RaPb$_{2}$TeSe$_{2}$ (space group Cmcm, no. 63) | DD-r²SCANH with spin-orbit coupling | theoretical energy gap 0.9 eV
Si4N5 (space group C2/m) | GGA-PBEsol | ΔE$_{f}$ -1.1 eV atom⁻¹
CsScTeSe (space group C2/c, no. 15) | HSE | theoretical energy gap 2.7 eV
RbPb$_{4}$(AsO$_{4}$)$_{3}$ (space group P6$_{3}$, no. 173) | r²SCAN+rVV10 | volume 16 Å³/atom
Cu$_{3}$NiO$_{6}$ (space group P$\bar{3}$m1, no. 164) | r²SCAN | max. atomic moment 0.21 Bohr magnetons | magnetization 0.10 T | absolute value of the spin polarization at E$_{F}$ 97 % | energy advantage of parallel spin alignment over the best alternative arrangement 5 meV per magnetic atom
GaAl(BO$_{3}$)$_{2}$ (space group R$\bar{3}$, no. 148), substitutional F on the O site (FO) | the study of a defect in DD-RSH-CAM (with r²SCAN's lattice and size correction) | depth of the defect donor level below the conduction band edge (DD-RSH-CAM functional) 1.74 eV | defect acceptor level above the VBM (DD-RSH-CAM) 7.37 eV | DD-RSH-CAM depth of the defect's deepest level from the nearer band edge 1.74 eV
LiCuZn$_{4}$Al$_{2}$O$_{8}$ (space group Pm, no. 6) | r²SCAN | volume 11 Å³/atom
TiWO$_{5}$ (space group P4/n, no. 85) | r²SCAN | B$_{0}$ 33 GPa
La$_{2}$TiTa$_{3}$N$_{8}$ (space group Cm, no. 8) | GGA-PBEsol | magnetic moment per atom 0.0 μB/atom
MgMo2O7 (space group P21/c) | r²SCAN | ΔE$_{f}$ -2.3 eV atom⁻¹
RbTaTeO$_{6}$ (space group Imma, no. 74) | HSE | theoretical energy gap 4.2 eV
Al2PI3 (space group I-42d) | r²SCAN | G-modulus 15 GPa | Young's modulus E 36 GPa
Rb$_{8}$PbSn$_{3}$Te$_{12}$ (space group C2, no. 5), neutral Te-site vacancy (VTe), Te-rich chemical potentials | HSE06+D3 | formation energy 0.7 eV
Hf$_{2}$ZrAlN (space group Cmcm, no. 63) | r²SCAN | theoretical energy gap 0.0 eV
Er$_{2}$ZnSi$_{3}$ (space group Fmmm, no. 69) | r²SCAN | volume 18 Å³/atom
Pt$_{3}$Ge(1 1 0) surface (space group Imma, no. 74) | r²SCAN | WF 5.3 eV
Mo2SnB2 (space group I-4m2) | r²SCAN | ρ$_{calc}$ 8.28 g cm⁻³ | energy relative to the most stable decomposition products 128 meV atom⁻¹ | atomization energy per atom 5.67 eV atom⁻¹ | density of states at the Fermi level 0.41 per eV per atom
Zn$_{2}$Ga$_{2}$S$_{5}$ (space group P1, no. 1) | r²SCAN | energy relative to the most stable decomposition products 33 meV atom⁻¹
InVI$_{3}$ (space group Cmcm, no. 63) | r²SCAN+U | volume 35 Å³/atom
Ba$_{2}$CaAs$_{2}$ (space group P2$_{1}$/c, no. 14), neutral Ca-site vacancy (VCa), Ca-rich chemical potentials | r²SCAN+rVV10 | formation energy 4.2 eV
YInO2 (space group R-3m), (10-17) surface | r²SCAN+rVV10 | γ$_{surf}$ 0.3 J/m^2
Hg$_{3}$Cd$_{8}$MoTe$_{8}$Se$_{4}$(1 0 1) surface (space group Cm, no. 8) | r²SCAN+rVV10 (remark: perhaps lowered by a distortion) | γ$_{surf}$ 0.4 J/m^2
TiMnFe$_{2}$Ni$_{4}$Sb$_{4}$(2 2 1) surface (space group P$\bar{4}$2m, no. 111) | r²SCAN | γ$_{surf}$ 1.4 J/m^2
Ba$_{3}$Cu$_{2}$ScInO$_{5}$Te$_{2}$(1 5 0) surface (space group Cmce, no. 64) | r²SCAN | γ$_{surf}$ 0.7 J/m^2